Calculated properties

Formula; Space group; System; Functional; Remark; Result
zinc-blende indium phosphide; -; bismuth incorporated on the indium sublattice, net spin moment: 0 μB for charge +2, 1 μB for charge +1; HISS + one-dimensional multiphonon theory with HSE06 coupling; "other routes probably dominate; such values missed their lab check badly, and real capture can be far faster"; direct multiphonon capture cross-section at 300 K (hole capture at charge +1) 7.6e-20 cm²
wurtzite AlN; P63mc; B on Al's site next to C on N's site, charge 0, spin 1/2, about C1 symmetry, nucleus: Al with 3 N at 1.87 to 1.90 Å and 1 C at 2.00 Å, 2.0 Å from the atom with the most spin; hybrid DFT (HSE06); the isotropic part lacks core polarization; "principal ²⁷Al hyperfine value (smallest in size) -16.2 MHz; principal ²⁷Al hyperfine value (middle in size) -23.1 MHz; principal ²⁷Al hyperfine value (largest in size) -24.2 MHz"
reactant complex of the gas-phase reaction Mo(MeCp)(CO)(NO) + C6H5OH → MoH(OC6H5)(MeCp)(CO)(NO); -; "singlet; second reactant: a molecular model of a phenolic hydroxyl; surface modeled: an oxidised carbon mask, or a resist"; ωB97X-D3(BJ); -; "entropy at 298 K and 1 bar relative to the separated reactants -192.3 J/(mol K); Mo-C distance (shorter additional bond between the two reactants) 2.32 Å; Mo-C Mayer bond order (shorter additional bond between the two reactants) 0.56; Mo-C distance (longer additional bond between the two reactants) 2.38 Å; Mo-C Mayer bond order (longer additional bond between the two reactants) 0.52; total Hirshfeld charge on the first reactant's atoms 0.04 e"
product complex for the gas-phase ligand-exchange reaction SiHI2CH3 + Al(CH3)3 → SiI2(CH3)2 + AlH(CH3)2; -; S = 0; ωB97X-D3(BJ); -; "Si-H distance (bond that the reaction breaks) 3.30 Å; Si-H Mayer bond order (bond that the reaction breaks) 0.03; Al-C distance (bond that the reaction breaks) 3.90 Å; Al-C Mayer bond order (bond that the reaction breaks) 0.00; Si-C distance (bond that the reaction forms) 1.85 Å; Si-C Mayer bond order (bond that the reaction forms) 1.20"
hydroxylated α-Al2O3(0001) slab carrying 15.3 bridging OH groups per square nanometre; -; reaction O-H* + Al(iPr)3 → O-Al(iPr)2* + C3H8 (first ligand exchange), 1.37 nm² supercell; r²SCAN+rVV10; the saddle covers only part of the step; "zero-point correction to the activation barrier (from the adsorbed state) -0.12 eV; zero-point correction to the transition-state energy (relative to the separated reactants) -0.12 eV"
reaction Ir(C2H4)2(acac)* → Ir(C2H4)2* + acac* on Ir(111) precovered with 23.0 B per nm²; -; 1.61 nm² cell, acac: acetylacetonate; RPBE//rev-vdW-DF2; "the layer has a lower arrangement that the search missed; the barrier may be too high, as the path starts above the reactants' lowest state; the search may have missed a lower arrangement of the layer; the saddle is mainly another motion than the bond's breaking"; "activation barrier from the adsorbed reactant 0.34 eV; energy of the transition state relative to the gas-phase reactant -0.15 eV"
GaN in the NaCl (B1) structure containing 4.17% magnesium and 4.17% germanium on the metal sites; -; relaxed lattice parameters and positions (zero stress), one Ga44Mg2Ge2N48 SQS, no configurational averaging; r²SCAN+rVV10; this method missed its lab check; energy relative to the wurtzite phase 835.0 meV per formula unit
zinc-blende silicon carbide; -; migration of the Sn_Si–V_Si pair, path: the lowest for long-range travel, charge +1; DD-r²SCAN; not checked against measurements; "migration barrier 7.56 eV; migration volume (positive if pressure raises the barrier) 13.0 Å³; slope of the migration barrier with tensile biaxial strain in the (001) plane (minimum over orientations) -472 meV/%; slope of the migration barrier with tensile biaxial strain in the (001) plane (maximum over orientations) 17 meV/%; slope of the migration barrier with tensile strain under uniaxial stress along [110] (minimum over orientations) -262 meV/%; slope of the migration barrier with tensile strain under uniaxial stress along [110] (maximum over orientations) 15 meV/%"
hafnium oxide; Pca21; titanium incorporated on the hafnium sublattice complexed with zirconium incorporated on the hafnium sublattice, charge -2, spin 1, about C1 symmetry, nucleus: Hf with 7 O at 2.06 to 2.28 Å, 3.51 Å from the atom with the most spin; PBEsol on HSE06 geometries; the electron may be partly the host's own; net spin on the atom (in its Voronoi cell) 0.007 electrons
ordered Ga0.5Al0.5Sb; P-4m2; lead incorporated on the gallium sublattice, ordered phase of the alloy, optimal growth conditions for incorporation, chemical potentials of -0.07 eV (Pb) and -0.41 eV (Ga) relative to their elemental references; r²SCAN+rVV10 with HSE06 band edges; "not converged with the cell's size; not checked against measurements"; formation energy with Fermi level at valence band top (charge 0) 1.11 eV
TaSi2; P6222; Be migration by the vacancy mechanism, on Si's site, paired with a vacancy of Si; DFT (r2SCAN); not checked against measurements; solute-vacancy binding energy (positive if they attract) -0.09 eV
interstitial W in amorphous Ta39Al14N47; -; initially placed in the largest voids and relaxed, averaged over sites; DFT (r2SCAN); "this method missed its lab check; a learned potential made the glass; single hops understate the barrier to diffusion"; "barrier of the easiest single hop 1.40 eV; solution energy at the easiest hop's saddle (against bulk W) 3.92 eV"
Ge dangling bond (backed by two Ge and one Si) with N in place of the Ge near the interface of SiO2 on relaxed Si0.25Ge0.75(001); -; in the Si0.25Ge0.75, 0.5 Å away from interface 2; DFT (r2SCAN); "one site in one model; one charge is only metastable; the same calculation in HSE06 missed its lab check"; "transition level above valence band of Si0.25Ge0.75 (0/-1) 0.52 eV; transition level above valence band of Si0.25Ge0.75 (-1/-2) 0.59 eV"
Ta_Hf–V_S complex in free-standing monolayer 1T-HfS2; -; -; dielectric-dependent range-separated hybrid r²SCAN; a further charge may be stable; "most stable charge with Fermi level in mid gap 2 e; highest stable charge 2 e; lowest stable charge -1 e"
oxidative addition reaction CoCl2 + SiH2Cl2 → CoH(SiHCl2)Cl2 in the gas phase; -; -; ωB97X-D3(BJ); a species has a lower, rearranged form; "Si-H distance (broken bond, in the product) 4.42 Å; Si-H Mayer bond order (broken bond, in the product) 0.00; Co-Si distance (new bond in the product) 3.47 Å; Co-Si Mayer bond order (new bond in the product) 0.02; Co-H distance (new bond in the product) 1.45 Å; Co-H Mayer bond order (new bond in the product) 0.83"
PH3 adsorbed on α-quartz SiO2(0001) with 9.7 F per nm²; -; coverage 0.70 per nm², intact; HSE06-D3//r²SCAN+rVV10; not checked against measurements; adsorption energy (negative if bound) -0.22 eV
decomposition of surface-bound HCN to surface-bound CH and N on Si-terminated NbSi2(10-12) bearing an N precoverage of 2.0 per nm²; -; surface cell area 1.53 nm²; harmonic transition-state theory on optB88-vdW//rev-vdW-DF2; "the same calculation in rev-vdW-DF2 missed its lab check on clean surfaces' barriers; the surface itself rearranges; the search may have missed a lower arrangement of the layer"; "log10 of the forward rate constant in s⁻¹ (200 °C) 3.0; log10 of the forward rate constant in s⁻¹ (300 °C) 4.7; log10 of the forward rate constant in s⁻¹ (400 °C) 6.0; log10 of the backward rate constant in s⁻¹ (300 °C, per site at unit coverages) -2.3"
BN; F-43m; Zr on B's site, neutral, 1 unpaired electron, 1e20 defects/cm³, 300 K, relaxation-time approximation; HSE06 (partly with r²SCAN force constants) + T-matrix and Boltzmann transport; "the same calculation in r2SCAN missed its lab check; leaves out scattering by the defect's spin or reorientation; from a small supercell, whose images affect the defect strongly; the force constants are rough"; "phonon frequency (below which 50% of the heat is carried) 12 THz; phonon mean free path (below which 50% of the heat is carried) 80 nm"
a-In-Zn-O (cation ratio In:Zn = 1:1); -; "In atom (with a share of the trapped electrons; neighbours O at 2.13, 2.16 and 2.22 Å; nearest metal In at 3.09 Å; 1.66 Å from the defect) at an O vacancy (charge 0; the missing O was bonded to 2 In and 2 Zn; nearest metals In at 1.7 Å, In at 2.0 Å, Zn at 2.1 Å, Zn at 2.5 Å and In at 3.6 Å)"; HSE06 ΔSCF on r²SCAN geometries; "not checked against measurements; a learned potential made the glass"; core-level In 3d binding-energy shift (relative to its element's mean in the defect-free film) -0.27 eV
CoCl2/SiH2I2 thermal ALD of CoSi2 (CoCl2 dosed first) on Co/Si-terminated CoSi2(110); -; doses: 10 Pa for 2 s then 100 Pa for 10 s, with 5 s purges; a mean-field microkinetic model on RPBE//rev-vdW-DF2 (worse than guessing on published processes); "this model missed its lab check; growth may be false or begin too cold, as the functionals may put it too far downhill; growth from the precursor alone may be false; some by-products' volatility is assumed; no growth of CoSi2"; "net Co growth per cycle (100 °C) 0.00 atoms/nm²; net Si growth per cycle (100 °C) 0.00 atoms/nm²; net Co growth per cycle (200 °C) 0.00 atoms/nm²; net Si growth per cycle (200 °C) 0.00 atoms/nm²; net Co growth per cycle (300 °C) 0.0056 atoms/nm²; net Si growth per cycle (300 °C) 0.00 atoms/nm²"
amorphous Ga2O3; -; "Ga atom (neighbours O at 1.85, 1.86 and 1.94 Å; H at 1.49 Å; nearest metal Ga at 2.91 Å; 1.49 Å from the defect) at interstitial H (charge -1; as H on metal; nearest metals Ga at 1.5 Å, Ga at 2.5 Å, Ga at 2.8 Å, Ga at 3.2 Å and Ga at 3.4 Å)"; DFT (r2SCAN); "such values missed their lab check; a learned potential made the glass; usually not the lowest form at this charge"; "quadrupole coupling C_Q of ⁷¹Ga -46.3 MHz; field-gradient asymmetry η 0.10"
bare TiN(100) slab; -; one impact of a neutral 5 eV O atom, perpendicular impact aimed 1.08 Å off the topmost N and 1.12 Å off Ti 0.2 Å under the top, slab held at 0 K, depths counted downward from the highest host atom, negative above it; r²SCAN molecular dynamics; one trajectory, not a mean; "depth of the projectile (at 1.1 fs) -2.81 Å; depth of the projectile (at 8.7 fs) -2.18 Å; depth of the projectile (at 15.5 fs) -1.54 Å; depth of the projectile (at 23.1 fs) -0.90 Å; depth of the projectile (at 24.1 fs) -0.85 Å; depth of the projectile (at 34.8 fs) -0.93 Å"
ordered Mg0.75Cd0.25Te; P-43m; platinum incorporated on the magnesium sublattice, chemically ordered alloy; DD-RSH-CAM; -; "distance from the Pt atom to its nearest neighbour, Te (charge +2) 2.57 Å; displacement of the Pt atom from the lattice site (charge +2) 0.13 Å; distance from the Pt atom to its nearest neighbour, Te (charge +1) 2.59 Å; displacement of the Pt atom from the lattice site (charge +1) 0.27 Å; distance from the Pt atom to its nearest neighbour, Te (charge -1) 2.69 Å; displacement of the Pt atom from the lattice site (charge -1) 0.01 Å"
cyclo[CH(SiI)CHCHCHCH] adsorbed on Si-terminated HfSi(210) (axes b < c < a); -; -; rev-vdW-DF2; "this method missed its lab check; some starts fell apart, so it may be short-lived"; formation energy (against HI(g), SiH4(g), CH4(g) and H2(g)) 3.17 eV
β-Si3N4(0001) with mixed NH2 (6.0 per nm²) and NH (6.0 per nm²) termination; -; "reaction N-SiHCl2* + NH2 → N-SiHCl(NH2)* + Cl (ligand's substitution by a radical; following N-H* + SiHCl3 → N-SiHCl2* + HCl; the grafted Si is bonded to one NH of the surface), 1.50 nm² surface cell"; HSE06-D3(BJ)//r²SCAN+rVV10; "not checked against measurements; a barrierless path may exist; a higher saddle may lie on the way; a lower path may exist; an electron probably moves on adsorption; its electronic state is in doubt; the surface has already gained unpaired spins"; activation barrier (from the adsorbed state) 0.61 eV
a-In-Ga-O (cation ratio In:Ga = 1:1); -; O atom (neighbours In at 2.04 Å (which has 5 O), In at 2.10 Å (6 O), In at 2.11 Å (6 O)), defect-free quenched configuration #5, spectral broadening 1 eV, measured ZnO peak used as the energy calibration standard; r²SCAN with a full core hole; "not checked against measurements; a learned potential made the glass"; "peak cross-section of the O K-edge absorption (1st of 3 peaks) 0.81 Mb; peak cross-section of the O K-edge absorption (2nd of 3 peaks) 1.09 Mb; peak cross-section of the O K-edge absorption (3rd of 3 peaks) 0.33 Mb"
surface reaction CH3CH(CH3)OH_ads → CH3CH(CH2)OH_ads + H_ads on Mo(110) with 2.7 × 10¹⁴ cm⁻² of preadsorbed CH2CHCH2; -; surface cell area 1.12 nm²; harmonic transition-state theory on RPBE//rev-vdW-DF2; "any barrier to entering the layer is left out; may be too fast, as any rise to the separated fragments isn't counted"; log10 of the reaction probability per collision from the gas (300 °C, if the layer doesn't block it) -16.8
OH- and H-passivated Ge(100)-2×1 (one of each per dimer, OH lining one side of the row and H the other); -; "Si atom (in ClH2Si; bonded to 2 H and Cl, and to O of the surface) of the adsorbed product of the step O-H* + SiH2Cl2 → O-SiH2Cl* + HCl, surface coverage 0.78 nm⁻²"; HSE06 ΔSCF on r²SCAN+rVV10 geometries; "its lab check passed, but had no case like this; the product may have lower forms"; core-level Si 2p3/2 binding energy (from the vacuum level of the adsorbate-free surface, calibrated to one measured line) 106.72 eV
the reaction Rh(CH2CHCH2)(CO)2* + O* → Rh(CH2CHCH)(CO)2* + OH* on Rh(111); -; -; harmonic transition-state theory on RPBE//rev-vdW-DF2; a ligand is bound by another atom than usual; log10 of the backward rate constant in s⁻¹ (300 °C, per site at unit coverages) 3.2
A-type lanthanum oxide; -; zirconium incorporated on the lanthanum sublattice complexed with the oxygen vacancy, charge +2, spin 1/2, on the O site with 4 La at a mean 2.39 Å, about C3v symmetry, nucleus: La with 6 O at 2.36 to 2.65 Å, with the most spin, mean of 3 alike; r²SCAN on HSE06 geometries; "hardly checked against measurements for such a metal; the orbital term is left out, and may be large; the isotropic part lacks core polarization"; "isotropic ¹³⁹La hyperfine coupling a 238 MHz; axial ¹³⁹La hyperfine coupling b (A∥ = a + 2b) 24.2 MHz"
polar orthorhombic (Pca21) Hf0.5Zr0.5O2 with Ba on 6.25% of the cation sites and W on 6.25% of the cation sites; -; zero external stress, one Hf14Zr14Ba2W2O64 SQS supercell, one domain, index 1 for the long axis and 3 for the polar axis, pointing along P relative to fluorite; DFT (LDA); not checked against measurements; "elastic constant C44 80 GPa; elastic constant C55 75 GPa; elastic constant C66 111 GPa"
gas-phase TS connecting AlH(CH3)2 + (CH3)2NNH2 with AlH(CH3N(CH3)NH)(CH3) + CH4 by protolysis; -; via the spin-singlet route; ωB97X-D3(BJ); -; "H-C distance (forming bond) 1.42 Å; H-C Mayer bond order (forming bond) 0.45"